DFT results

compound & symmetry & case & method & remark & energy relative to the Pmm2 ordering with 17% unlike pairs [meV/atom] \\
\hline
TaMoN2 & Pmm2 & Pmm2-type order, 33% pairs of dissimilar atoms & DFT (LDA) & doubtful: it includes the strain energy of another functional's geometry & 0.739 \\